Computed values

formula & space group & functional & percentage lattice strain Δa/a at 1% volume dilatation & Δc/c (%) per 1% ΔV/V \\
\hline
T2-Al2MgC2 & P-3m1 & r2SCAN meta-GGA & 0.27 & 0.47 \\
Ge2Sb2S5 & P-3m1 & r2SCAN+rVV10 & 0.11 & 0.78 \\